Calculated properties

Calculations on ZnAl2GeN4 (Pmn21) with DD-RSH-CAM with spin-orbit coupling yield a calculated bandgap energy of 5.12 eV.